DFT results

- Pd₆AuCu₂Sn₃ (No. 47), -0.75% (010) biaxial strain: r²SCAN maximum first-shell Cu–neighbour separation r_max 2.841 Å, ε⊥ (normal to the (010) plane) 1.086 %
- Ba₂La₂Cu₂Se₃S₃ (No. 6), +3% (001) biaxial strain: HSE maximum first-shell Cu–neighbour separation r_max 2.906 Å, ε⊥ (normal to the (001) plane) -1.951 %
- IrCu₂Al₄ (No. 65), at a pressure of 1.5 GPa: r²SCAN maximum first-shell Cu–neighbour separation r_max 3.038 Å, change in cell volume -0.981 %
- Cu4BeZnGe2Se6Te2 (Pm), +0.8% biaxial strain in the (001) plane: r²SCAN maximum first-shell Cu–neighbour separation r_max 2.542 Å, ε⊥ (normal to the (001) plane) -0.492 %
- TiNiCu4Al2 (Pmmm), -1% biaxial strain in the (010) plane: r²SCAN maximum first-shell Cu–neighbour separation r_max 2.791 Å
- Ir₃AgCu₄ (No. 8), +0.5% (001) biaxial strain: r²SCAN maximum first-shell Cu–neighbour separation r_max 2.812 Å, ε⊥ (normal to the (001) plane) -0.583 %
- Cu2ZnSi2 (C2/m), +1% biaxial strain in the (001) plane: r²SCAN maximum first-shell Cu–neighbour separation r_max 2.688 Å, ε⊥ (normal to the (001) plane) -0.871 %
- MgCu₂SiSSe₃ (No. 8), +1.6% (001) biaxial strain: HSE maximum first-shell Cu–neighbour separation r_max 2.461 Å, ε⊥ (normal to the (001) plane) -2.100 %
- Ba₃SrCu₄O₈ (No. 8), +1% (010) biaxial strain: r²SCAN maximum first-shell Cu–neighbour separation r_max 2.020 Å, ε⊥ (normal to the (010) plane) -0.667 %
- AgCuAu₂Sn₂ (No. 71), uniaxial strain ∥ [100]: +1%: r²SCAN maximum first-shell Cu–neighbour separation r_max 3.021 Å, ⟨ε⊥⟩ -0.361 %
- Hf₆Co₄Cu₅Au (No. 38), at a pressure of 16 GPa: r²SCAN maximum first-shell Cu–neighbour separation r_max 3.093 Å, change in cell volume -8.362 %
- Sc₃CuO (No. 63), at a pressure of 6 GPa: r²SCAN maximum first-shell Cu–neighbour separation r_max 2.942 Å, change in cell volume -4.993 %
- CoCu₆Al₇ (No. 10), +0.75% (001) biaxial strain: r²SCAN maximum first-shell Cu–neighbour separation r_max 2.989 Å, ε⊥ (normal to the (001) plane) -1.007 %
- V₄CuNi₃ (No. 42), -1.5% (001) biaxial strain: r²SCAN maximum first-shell Cu–neighbour separation r_max 2.682 Å, ε⊥ (normal to the (001) plane) 1.317 %
- Ag5Cu3 (P2/m), +0.8% biaxial strain in the (001) plane: r²SCAN maximum first-shell Cu–neighbour separation r_max 3.150 Å, ε⊥ (normal to the (001) plane) -0.966 %
- SrCuSe₂ (No. 63), -2.4% (001) biaxial strain: r²SCAN maximum first-shell Cu–neighbour separation r_max 2.463 Å, ε⊥ (normal to the (001) plane) 1.178 %
- Hf₄FeCu₃ (No. 47): GGA-PBEsol maximum first-shell Cu–neighbour separation r_max 3.217 Å
- C₁₂H₁₂Br₄CuN₂ (No. 2), at a pressure of 8 GPa: r²SCAN+D3(BJ) maximum first-shell Cu–neighbour separation r_max 2.427 Å, change in cell volume -21.32 %
- RhCu₂Al₄ (No. 65), +1% (001) biaxial strain: r²SCAN maximum first-shell Cu–neighbour separation r_max 3.076 Å, ε⊥ (normal to the (001) plane) -0.735 %
- Cu₂SiSe₃ (No. 9), -0.8% (010) biaxial strain: r²SCAN maximum first-shell Cu–neighbour separation r_max 2.445 Å, ε⊥ (normal to the (010) plane) 0.598 %
- Cu3Ti-type Cu₃Sn, uniaxial strain ∥ [010]: +2.4%: r²SCAN maximum first-shell Cu–neighbour separation r_max 2.966 Å, ⟨ε⊥⟩ -0.808 %
- Cu₂ZnGeSe₄ (No. 31), -0.8% (100) biaxial strain: r²SCAN maximum first-shell Cu–neighbour separation r_max 2.413 Å, ε⊥ (normal to the (100) plane) 0.689 %
- Sr₂Cu₃O₅ (No. 65), uniaxial strain ∥ [100]: -1.6%: r²SCAN maximum first-shell Cu–neighbour separation r_max 1.994 Å, ⟨ε⊥⟩ 0.552 %
- Ni₂Ag₂Cu₃Al₃ (No. 8), at a pressure of 9 GPa: r²SCAN maximum first-shell Cu–neighbour separation r_max 2.879 Å, change in cell volume -5.890 %
- Au₃Cu (No. 59), +0.8% (001) biaxial strain: r²SCAN maximum first-shell Cu–neighbour separation r_max 2.878 Å, ε⊥ (normal to the (001) plane) -0.973 %
- Zr₃Fe₂Cu (No. 65), +2% (001) biaxial strain: r²SCAN maximum first-shell Cu–neighbour separation r_max 3.286 Å, ε⊥ (normal to the (001) plane) -1.357 %
- RuCuAl₄ (No. 12), uniaxial strain ∥ [100]: -1.5%: r²SCAN maximum first-shell Cu–neighbour separation r_max 3.188 Å, ⟨ε⊥⟩ 0.565 %
- Cu2ZnGeS2Te2 (C2), -1.2% biaxial strain in the (001) plane: HSE maximum first-shell Cu–neighbour separation r_max 2.300 Å, ε⊥ (normal to the (001) plane) 1.147 %
- RhCu₄Al₅ (No. 12), +3% (010) biaxial strain: r²SCAN maximum first-shell Cu–neighbour separation r_max 2.929 Å, ε⊥ (normal to the (010) plane) -1.872 %
- CoNiAgCu (Pmm2), -0.5% uniaxial strain along [001]: GGA-PBEsol maximum first-shell Cu–neighbour separation r_max 2.593 Å, ⟨ε⊥⟩ 0.178 %
- Cu₂CoI₄ (No. 42), +0.75% (001) biaxial strain: r²SCAN maximum first-shell Cu–neighbour separation r_max 2.613 Å, ε⊥ (normal to the (001) plane) -0.889 %
- Cu₃Al₅ (No. 12), at a pressure of 16 GPa: r²SCAN maximum first-shell Cu–neighbour separation r_max 2.687 Å, change in cell volume -10.43 %